Calculated properties

VMg₂O₃ in P-3m1, No. 164 was studied in r²SCAN, where its highest magnetic moment on any atom equals 2.09 Bohr magnetons, its saturation magnetisation μ_0M_s equals 0.00 T and its energy gain of the FM state over the most stable alternative spin configuration equals -357 meV per magnetic atom.
OsWGe in Pnma, No. 62 was studied in r²SCAN, where its volume equals 15 Å^3/atom.
Within r2SCAN+U, GaMn₂CsO₆ in Cmcm, No. 63 (remark: the magnetic order is undecided) is found to have a highest magnetic moment on any atom of 2.69 Bohr magnetons, a saturation magnetisation μ_0M_s of 0.45 T and an energy gain of the FM state over the most stable alternative spin configuration of 0.0 meV per magnetic atom.
Within r²SCAN, FeMnRbS₃ in C222₁, No. 20 is found to have a formation energy of -1.0 eV per atom.
CuRbBr₃ in I4/mcm, No. 140 was studied in r2SCAN+rVV10, where its modulus of elasticity in shear equals 9 GPa and its modulus of elasticity in tension equals 24 GPa.
CoF3 in C2/c was studied in a study of an altermagnet's splitting in HSE06 (with r2SCAN's k-mesh correction), where its HSE06 mean altermagnetic band splitting equals 0.055 eV.
AgPd₅P in P4/mmm, No. 123 was studied in r²SCAN, where its volume equals 15 Å^3/atom.
Fe₃O₄ in Imma, No. 74 was studied in r2SCAN+U, where its calculated band gap equals 0.0 eV.
NaOCN in Pnma, No. 62 was studied in GGA-PBE, where its density ρ equals 1.33 g/cm^3 and its cohesion energy equals 5.27 eV per atom.
Within r2SCAN+U+rVV10, TiBr₂Cl in Cmcm, No. 63 (remark: the magnetic order is undecided) is found to have a magnetic moment of 0.2 μB per atom.
Within r2SCAN+rVV10, EuPO₃ in P312, No. 149 is found to have a density ρ of 4.93 g/cm^3 and a cohesion energy of 5.76 eV per atom.
Within r²SCAN, RuNa₂O₄ in P-62m, No. 189 is found to have a calculated band gap of 1.2 eV.
Within r2SCAN+rVV10, HfLi₂I₆ in R3, No. 146 is found to have an E_compound − E_competing phases of 35 meV/atom.
Within TASK, LuLiRb₂F₆ in Fm-3m, No. 225 is found to have a calculated energy difference ΔEg between the smallest direct and fundamental band gaps in TASK of 0.00 eV.
TiU₂O₆ in P2/c, No. 13 was studied in r²SCAN (remark: the magnetic order is undecided), where its highest magnetic moment on any atom equals 1.67 Bohr magnetons, its saturation magnetisation μ_0M_s equals 0.41 T and its energy gain of the FM state over the most stable alternative spin configuration equals 1 meV per magnetic atom.
Within r²SCAN, Fe₂As₂O₇ in P1, No. 1 is found to have a calculated band gap of 2.1 eV.
BaSiF₆ in R-3m, No. 166 was studied in PBE0, where its formation energy equals -3.7 eV per atom. In experiments on BaSiF6 (R-3m), the formation enthalpy is -2894 kJ/mol (298 K).
Within GGA-PBE, BaGe₂P₂ in P4₂mc, No. 105 is found to have a magnetic moment of 0.0 μB per atom.
Within r2SCAN+U+rVV10, Fe(OH)₃·H₂O in P1, No. 1 is found to have a magnetic moment of 0.0 μB per atom.
MnVP₂ in Pmn2₁, No. 31 was studied in r²SCAN, where its volume equals 14 Å^3/atom.
Within r²SCAN, BaRu2O5F2 in C2 is found to have a density ρ of 5.51 g/cm^3 and a cohesion energy of 4.87 eV per atom.
Li₄As₂O₇ in C2, No. 5 was studied in r²SCAN, where its volume equals 13 Å^3/atom.
Within r²SCAN, Be2CoO3 in Cmc21 is found to have a volume of 8 Å^3/atom.
NiBaOF₂ in P4/mmm, No. 123 was studied in r2SCAN+U, where its formation energy equals -2.8 eV per atom.